Simulation summary

trigonal Pb6C5Ge (P3m1) by r2SCAN+rVV10 (remark: doubtful: it includes the strain energy of another functional's geometry) => E_form 1.29 eV/atom
tetragonal ordered Zr0.25Ti0.75O2 (P-4m2) by GGA-PBE => E_form -3.15 eV/atom
GaAl3Sb4 (Pmm2) by r²SCAN => E_form 0.09 eV/atom
CoNiAl2 (P4/mmm) by r²SCAN (remark: doubtful: it includes the strain energy of another functional's geometry) => E_form -0.61 eV/atom